monoclinic CuF2 (P21/c), (001) surface, 4.7 Å film
functional: r²SCAN
remark: doubtful: it includes the strain energy of another functional's geometry
surface energy σ: 0.84 J m⁻²

GeSiO4 (P2_1/c), (001) surface plane, film 9.4 angstroms in thickness
functional: PBE
surface energy σ: 1.39 J m⁻²

Pb4SnS3Te2 (I4mm), (010) surface, 6.2 Å film
functional: PBE
surface energy σ: 0.06 J m⁻²

theta-Al2Cu (I4/mcm), (101) surface, 5.6 Å film
functional: vdW-DF-cx
remark: doubtful: it includes the strain energy of another functional's geometry
surface energy σ: 1.54 J m⁻²

HfZrSi2 (P2_1/m), (010) surface plane, film 5.7 angstroms in thickness
functional: PET-MAD-S 1.6 (machine-learned potential)
surface energy σ: 1.98 J m⁻²

Ag2HgSiTe4 (I-42m), (100) surface plane, film 15.7 angstroms in thickness
functional: rev-vdW-DF2
remark: doubtful: it includes the strain energy of another functional's geometry
surface energy σ: 0.44 J m⁻²

Cu2Sb-type MnAlGe (P4/nmm), (001) surface plane, film 11.7 angstroms in thickness
functional: PBE
remark: doubtful: it includes the strain energy of another functional's geometry
surface energy σ: 1.21 J m⁻²

B31 NiSi, (100) surface plane, film 12.8 angstroms in thickness
functional: PBE
surface energy σ: 2.15 J m⁻²

ZrGa2 (Cmmm), (010) surface plane, film 13.0 angstroms in thickness
functional: vdW-DF-C09
remark: doubtful: it includes the strain energy of another functional's geometry
surface energy σ: 1.57 J m⁻²

Hf2S (P6_3/mmc), (10-10) surface plane, film 5.9 angstroms in thickness
functional: PET-OMAD-S (machine-learned potential)
surface energy σ: 1.99 J m⁻²

Mo (Im-3m), (001) surface, 7.8 Å film
functional: LDA
remark: doubtful: it includes the strain energy of another functional's geometry
surface energy σ: 3.95 J m⁻²
measured: Mo (Im-3m): mean surface energy = 1.96 J/m² (solid at melting point)

CrB-type NbB, (001) surface plane, film 6.3 angstroms in thickness
functional: MACE-MPA-0 (machine-learned potential)
surface energy σ: 2.88 J m⁻²

CsI3 (Pnma), (001) surface, 5.0 Å film
functional: PBE
remark: doubtful: it includes the strain energy of another functional's geometry
surface energy σ: 0.05 J m⁻²

ferroelectric LiTaO3 (R3c), (11-20) surface plane, film 5.1 angstroms in thickness
functional: PBEsol
surface energy σ: 1.12 J m⁻²

eta-AuSn4 (Ccce), (001) surface plane, film 9.8 angstroms in thickness
functional: PBEsol
surface energy σ: 0.59 J m⁻²

naquite (FeSi), (001) surface plane, film 11.2 angstroms in thickness
functional: PET-OMat-S (machine-learned potential)
surface energy σ: 2.22 J m⁻²